First-principles data

O vacancy in the vicinity of the a-SiO2/a-HfO2 interface, 0.8 Å into the a-SiO2 from interface 1; TASK (remark: one site in one model; a nearby site is lower; a lower state of another sort isn't counted; includes a wider rearrangement of the stack; an unsure charge correction; the same calculation in HSE06 missed its lab check); transition level above valence band of amorphous HfO2 (0/-2): 4.97 eV
O vacancy in the vicinity of the a-Al2O3/a-HfO2 interface, 0.1 Å into the a-Al2O3 from interface 1; r²SCAN (remark: one site in one model; one charge is only metastable; the glass itself may hold the carrier; the defect moves or rebonds away from this site; a nearby site is lower; a lower state of another sort isn't counted; a lower structure may be missing; the same calculation in HSE06 missed its lab check); transition level above valence band of amorphous HfO2 (+2/+1): 5.03 eV